Q: What does LAK on r²SCAN geometries give for an In atom (bonded to 5 O; to 6 O without the defect; 2.41 Å from the defect) at an O vacancy (charge 0; the missing O was bonded to 4 In; nearest metals In at 1.8 Å, In at 1.9 Å, In at 2.4 Å, In at 2.5 Å and Ga at 3.5 Å) in a-In-Ga-O (cation ratio In:Ga = 2:1) (remark: such values missed their lab check, which had only other elements; a learned potential made the glass; the sign means little, as η is near 1)?
A: The quadrupole coupling C_Q of ¹¹⁵In is -262 MHz.

Task: estimate the HSE06 on r²SCAN geometries result for an In atom (bonded to 6 O; 3.69 Å from the defect) at an O vacancy with one H 3.1 Å away (charge -1; as H on metal; the missing O was bonded to 3 In; the metals nearest to the vacant site are In at 1.5 Å, In at 2.1 Å, In at 2.4 Å, Zn at 2.4 Å and In at 3.6 Å) in a-In-Zn-O (cation ratio In:Zn = 2:1) (remark: such values missed their lab check, which had only other elements; a learned potential made the glass; it may ionize in a larger cell; metals trap two of the electrons, and in HSE06 such forms are almost never as stable as charge +1; includes a lasting rearrangement of the glass).
Answer: quadrupole coupling C_Q of ¹¹⁵In 206 MHz

Q: What does HSE06 on r²SCAN geometries give for an In atom (bonded to 6 O; 3.61 Å from the defect) at interstitial H (charge -1; as a hydroxyl; nearest metals Ga at 2.4 Å, In at 2.7 Å, Ga at 2.8 Å, Ga at 3.0 Å and Ga at 3.0 Å) in amorphous In-Ga-Zn-O (In:Ga:Zn = 3:2:1) (remark: such values missed their lab check, which had only other elements; a learned potential made the glass; metals trap two of the electrons, and in HSE06 such forms are almost never as stable as charge +1)?
A: The quadrupole coupling C_Q of ¹¹⁵In is -301 MHz.

Q: What does LAK on r²SCAN geometries give for an In atom (bonded to 5 O; to 6 O without the defect; 2.60 Å from the defect) at an O vacancy holding one H (charge +1; as H on metal; the missing O was bonded to 3 In; nearest metals In at 2.2 Å, In at 2.5 Å, In at 2.6 Å, In at 2.8 Å and Ga at 3.0 Å) in a-In-Ga-O (cation ratio In:Ga = 3:1) (remark: such values missed their lab check, which had only other elements; a learned potential made the glass)?
A: The quadrupole coupling C_Q of ¹¹⁵In is 257 MHz.

Task: estimate the HSE06 on r²SCAN geometries result for an In atom (bonded to 5 O; 2.75 Å from the defect) at interstitial H (charge +1; as a hydroxyl; nearest metals In at 2.6 Å, In at 2.8 Å, In at 2.9 Å, In at 2.9 Å and In at 3.1 Å) in a-In-Zn-O (cation ratio In:Zn = 5:1) (remark: such values missed their lab check, which had only other elements; a learned potential made the glass).
Answer: quadrupole coupling C_Q of ¹¹⁵In 303 MHz

Task: estimate the DFT-r2SCAN result for an In atom (bonded to 5 O; 3.53 Å from the defect) at an O vacancy holding two H (charge +2; as one H on metal and a hydroxyl; the missing O was bonded to 4 In; nearest metals In at 2.1 Å, In at 2.1 Å, In at 2.4 Å, In at 2.6 Å and In at 3.5 Å) in a-In<sub>2</sub>O<sub>3</sub> (remark: such values missed their lab check, which had only other elements; a learned potential made the glass).
Answer: quadrupole coupling C_Q of ¹¹⁵In 241 MHz and field-gradient asymmetry η 0.40

Q: What does DFT-r2SCAN give for an In atom (bonded to 6 O; 2.95 Å from the defect) at interstitial H (charge +1; as a hydroxyl; nearest metals In at 2.8 Å, In at 2.9 Å, In at 2.9 Å, In at 3.0 Å and In at 3.0 Å) in amorphous In-Ga-Zn-O (In:Ga:Zn = 10:1:1) (remark: such values missed their lab check, which had only other elements; a learned potential made the glass; includes a lasting rearrangement of the glass)?
A: The quadrupole coupling C_Q of ¹¹⁵In is 117 MHz and the field-gradient asymmetry η is 0.49.

Q: What does DFT-r2SCAN give for an In atom (bonded to 6 O; 3.95 Å from the defect) at interstitial H (charge -1; as H on metal; nearest metals Zn at 1.6 Å, Zn at 1.7 Å, Zn at 2.0 Å, Zn at 2.6 Å and Zn at 3.4 Å) in a-In-Zn-O (cation ratio In:Zn = 1:3) (remark: such values missed their lab check, which had only other elements; a learned potential made the glass; usually not the lowest form at this charge)?
A: The quadrupole coupling C_Q of ¹¹⁵In is -164 MHz and the field-gradient asymmetry η is 0.73.

Task: estimate the LAK on r²SCAN geometries result for an In atom (bonded to 5 O at 2.08 to 2.27 Å) in amorphous In-Ga-Zn-O (In:Ga:Zn = 2:3:1) (defect-free, quenched sample 7) (remark: such values missed their lab check, which had only other elements; a learned potential made the glass).
Answer: quadrupole coupling C_Q of ¹¹⁵In 317 MHz

Task: estimate the LAK on r²SCAN geometries result for an In atom (bonded to 5 O at 2.07 to 2.18 Å) in a-In-Ga-O (cation ratio In:Ga = 1:1) (defect-free, quenched sample 8) (remark: such values missed their lab check, which had only other elements; a learned potential made the glass).
Answer: quadrupole coupling C_Q of ¹¹⁵In 135 MHz

Task: estimate the LAK on r²SCAN geometries result for an In atom (bonded to 5 O; 3.34 Å from the defect) at interstitial H (charge +1; as a hydroxyl; nearest metals Zn at 2.4 Å, In at 2.5 Å, Zn at 2.7 Å, In at 2.7 Å and Ga at 3.0 Å) in amorphous In-Ga-Zn-O (In:Ga:Zn = 2:1:3) (remark: such values missed their lab check, which had only other elements; a learned potential made the glass; includes a lasting rearrangement of the glass).
Answer: quadrupole coupling C_Q of ¹¹⁵In -159 MHz